Calculated properties

Sc₂CoGaGe [C2/m] by r²SCAN+rVV10 => calculated band gap 0.00 eV